First-principles data

r2SCAN meta-GGA run on molybdenum ruthenium boride MoRuB₄ (Pmmn) finished: net spin moment = 0.00 μ_B/atom
r2SCAN meta-GGA run on cesium lead bismuth fluoride CsPbBiF₆ (P-1) finished: net spin moment = 0.00 μ_B/atom
r²SCAN+rVV10 run on copper zinc iodide CuZnI₃ (C222₁) finished: net spin moment = 0.00 μ_B/atom
DFT (PBE) run on intermetallic NaEuAu₂ (Cmcm) finished: net spin moment = 1.77 μ_B/atom
DFT (PBE) run on MgBeF4 (Cmcm) finished: net spin moment = 0.00 μ_B/atom
HSEsol run on NaBaAs (P63/mmc) finished: net spin moment = 0.00 μ_B/atom
r2SCAN meta-GGA run on Cu₃Mn₂O₄F₂ (C2/m) finished: net spin moment = 0.00 μ_B/atom
r2SCAN meta-GGA run on Sc₃Ir₃Si₂B (P-62m) finished: net spin moment = 0.00 μ_B/atom
HSE06+D3 run on barium vanadium sulfide BaVS₃ (Cmc2₁) finished: net spin moment = 0.00 μ_B/atom
r2SCAN meta-GGA run on rubidium lithium rhodium iodide Rb₂LiRhI₆ (Fm-3m) finished: net spin moment = 0.00 μ_B/atom
r²SCAN+D4 run on YAlCO (P6₃mc) finished: net spin moment = 0.00 μ_B/atom
r2SCAN meta-GGA run on EuNi2 (P63/mmc) finished: net spin moment = 2.17 μ_B/atom
DFT (PBE) run on lithium manganese arsenide Li₂MnAs (F-43m) finished: net spin moment = 0.97 μ_B/atom
r2SCAN meta-GGA run on intermetallic LaRhZn₂ (Cmcm) finished: net spin moment = 0.00 μ_B/atom
DFT (PBE) run on double half-Heusler Ti₂FeNiSb₂ finished: net spin moment = 0.00 μ_B/atom
LAK run on ordered Sr₀.₅Ca₂.₅P₂ (P-3m1) finished: net spin moment = 0.00 μ_B/atom